Computed values

1. C₃H₅N₉ [#2]: DFT-LDA computed energy gap 3.17 eV